Calculated properties

Q: What does HSE06+D3(BJ) give for ScBi3Se2Te4 (space group No. 6)?
A: The maximum phonon frequency at Γ (simulation cell) is 236.4 1/cm.

Q: What does r2SCAN give for CaZrN2 (space group No. 166)?
A: The compression modulus is 176 GPa.

Q: What does PET-OMAD-S (machine-learned potential) give for Ta2Ti3VC3 (space group No. 156)?
A: The single-crystal elastic constant C44 is 48.01 GPa, the isotropic Poisson ratio (VRH) is 0.300, the speed of sound (longitudinal, polycrystalline) is 5.694 km s⁻¹, the S-wave velocity of the polycrystalline material is 3.045 km s⁻¹ and the Debye temperature from elastic constants is 433.4 K.

Q: What does r2SCAN+SOC give for HfPtPdCu (space group I-4m2) (+1.6% biaxial strain in the (001) plane) (remark: doubtful)?
A: The strain energy Es is 5.882 meV/atom.

Task: estimate the r2SCAN+SOC result for NbAl3 (space group Pm-3m).
Answer: atomic volume 15.6 Å^3/atom

Q: What does PBEsol give for BaIrNiAs2 (space group No. 119) (remark: without LO-TO splitting)?
A: The top zone-centre optical mode is 244 1/cm.

Q: What does LDA give for LaGeAl3 (space group I4mm)?
A: The atomic volume is 19.8 Å^3/atom.

Q: What does HSE06 give for Ti2SnS6 (space group No. 164)?
A: The calculated bandgap energy is 1.04 eV.

Task: estimate the MS-PBEl result for MoRh2Si (space group No. 123).
Answer: DOS within ~0.4 eV of EF 0.606 states/eV per atom

Task: estimate the r2SCAN+SOC result for Mo4Rh3Pt (space group No. 35).
Answer: enthalpy of formation -0.25 eV atom⁻¹

Task: estimate the rSCAN result for RbAlSi (space group No. 187).
Answer: enthalpy of formation -0.08 eV atom⁻¹

Task: estimate the HSE06 result for Cs2MoF5 (space group No. 123) (-0.75% biaxial strain in the (001) plane) (remark: not the ground state).
Answer: lowest ω_opt(Γ) (< 0 if imaginary) 40.34 1/cm

Task: estimate the PBEsol result for MgZn4S5 (space group No. 119).
Answer: enthalpy of formation -0.94 eV atom⁻¹

Q: What does mBEEF give for In4LaY (space group F-43m)?
A: The atomic volume is 26.0 Å^3/atom.

Q: What does M11 give for MgCdHg2SeTe3 (space group No. 8)?
A: The calculated bandgap energy is 4.94 eV.

Q: What does r2SCAN give for Sr3CaN2Br2 (space group No. 166)?
A: The average electron effective mass is 0.47 m_e.